First-principles data

We ran MACE-MPA-0 (machine-learned potential) on WFeCo2P2 [Pmc21] and found that its average volume per atom is 11.3 Å³/atom.
We ran PBEsol on hcp Ru [P63/mmc] and found that its DOS within ~0.2 eV of E_F is 0.810 states/eV per atom and its mean carrier speed at the Fermi energy is 6.674 10⁵ m/s.